Simulation summary

formula  case  functional  remark  result
H-covered Si(100)-p(2×1) with all dimers doubly occupied (one H per dimer Si)  C atom (in C13H17HfO; bonded to 3 H and C; 6.1 Å above the adsorbate-free surface's top heavy atom) of the adsorbed product of the step Si-H* + Hf(MeCp)2Me(OMe) → Si-Hf(MeCp)2(OMe)* + CH4, surface concentration Γ = 0.85 nm⁻²  HSE06 ΔSCF on r2SCAN+rVV10 geometries  not checked against measurements; the product may have lower forms  core-level C 1s binding-energy shift (relative to C bonded to 3 H and C in gaseous Hf(MeCp)2Me(OMe)) 0.26 eV
SiO2(101) (α-cristobalite, single SiOH: 4.9 nm⁻²)  C atom (in C10H29N4Ta; bonded to N and 3 C) of reacted Ta(NtBu)(NMe2)3 (turned into C10H29N4Ta (with H2 from the slab, on O)), surface concentration Γ = 0.61 nm⁻²  HSE06 ΔSCF on r2SCAN+rVV10 geometries  not checked against measurements; other products may be lower  core-level C 1s binding-energy shift (relative to C bonded to N and 3 C in gaseous Ta(NtBu)(NMe2)3) 0.78 eV
bare CoSi2(111) slab whose topmost trilayer is Si–Co–Si  C atom (bonded to H and 2 C; one of 5 alike) of intact adsorbed MgCp2, surface concentration Γ = 0.91 nm⁻²  RPBE ΔSCF on r2SCAN+rVV10 geometries  not checked against measurements; partly dissociated, with a bond stretched by over 18%  core-level C 1s binding-energy shift (relative to C bonded to H, 2 C and Mg in gaseous MgCp2, after adding the adsorbate-free surface's work function) -0.76 eV
bare Mo(110)  C atom (bonded to H and 2 C, and to 3 Mo of the surface) of intact adsorbed HfCp2Me2, coverage 0.89 per nm²  PBEsol ΔSCF on r2SCAN+rVV10 geometries  not checked against measurements; partly dissociated, with a bond stretched by over 18%; at best metastable, as a reacted form is lower  core-level C 1s binding-energy shift (relative to C bonded to H, 2 C and Hf in gaseous HfCp2Me2, after adding the adsorbate-free surface's work function) -0.40 eV
amorphous Si3N4 (NH2: 4.3 nm⁻², NH: 4.3 nm⁻²)  C atom (in C4H8O; bonded to 2 H and 2 C; one of 2 alike) of reacted butanal (inserted into a surface Si-N bond), surface concentration Γ = 0.86 nm⁻²  HSE06 ΔSCF on r2SCAN+rVV10 geometries  not checked against measurements; one small patch, and a learned potential made the glass; the surface is metastable, as it has a lower form; other products may be lower  core-level C 1s binding-energy shift (relative to C bonded to 2 H and 2 C in gaseous butanal, 1.50 and 1.52 Å from its heavy neighbours) -2.07 eV
hydroxylated m-HfO2(-111) slab with 2.3 singly coordinated and 2.3 bridge-bonded OH groups per nm² of surface  C atom (bonded to 3 H, N and Hf) of intact adsorbed Hf(NEtMe)4, surface concentration Γ = 0.76 nm⁻²  PBEsol ΔSCF on r2SCAN+rVV10 geometries  not checked against measurements  C 1s CLS (reference: C bound to 3 H and 1 N in gas-phase TEMAHf) -0.95 eV
Ru(0001), with a quarter layer of O in hcp hollows (2×2)  C atom (bonded to H, 2 C and Ru, and to Ru of the surface) of intact adsorbed Ru(EtCp)2, coverage 0.99 per nm²  PBEsol ΔSCF on r2SCAN+rVV10 geometries  not checked against measurements  C 1s chemical shift ΔEb against C with H, 2 C and Ru neighbours (the heavy ones at 1.43, 1.43 and 2.18 Å) in Ru(EtCp)2 vapour, corrected by adding the work function of the adsorbate-free substrate -0.14 eV
bare NiAl(110)  C atom (bonded to 3 H and Si; one of 2 alike) of intact adsorbed SiMe2(NMe2)2, coverage 1.08 per nm²  PBEsol ΔSCF on r2SCAN+rVV10 geometries  not checked against measurements; the hole is probably overscreened in this small cell  C 1s CLS (reference: C bonded to 3 H and Si in gaseous BDMADMS, adsorbate-free surface WF added) 0.16 eV